First-principles data

At the transition-state theory on HSE06-D3(BJ)//r2SCAN+rVV10 level, the etch step (*O)SiF3 + HF(g) + NH3(g) → *OH + NH3(g) + SiF4(g) (HF breaking the last Si-O back bond, with NH3 as the proton's relay; once the site has reacted with 2 HF) on (101) surface of α-cristobalite SiO2 with 4.9 fluorine atoms per square nanometer (simulation box with 1.63 nm² in-plane area) (remark: r2SCAN+rVV10 missed its lab check on barriers; a barrierless path may exist; a higher saddle may lie on the way; the products lie above the transition state; the saddle covers only a later part of the step) shows a common logarithm of the barrier-crossing rate coefficient in s⁻¹ from the beginning of the reaction path at 25 °C of 5.5, a common logarithm of the barrier-crossing rate coefficient in s⁻¹ from the beginning of the reaction path at 250 °C of 8.7 and a common logarithm of the barrier-crossing rate coefficient in s⁻¹ from the beginning of the reaction path at 600 °C of 10.4.
According to transition-state theory on r2SCAN+rVV10, the reaction SiH3* → SiH2* + H* (further dissociation; following SiH3(NiPr2) → SiH3* + NiPr2*; the grafted Si is bonded to one N of the surface) on bare β-Si3N4(0001) (1.50 nm² cell) (remark: not checked against measurements) has a log₁₀(k/s⁻¹) for barrier crossing at 100 °C of 4.8, a log₁₀(k/s⁻¹) for barrier crossing at 200 °C of 6.3, a log₁₀(k/s⁻¹) for barrier crossing at 300 °C of 7.3 and a log₁₀(k/s⁻¹) for barrier crossing at 400 °C of 8.0.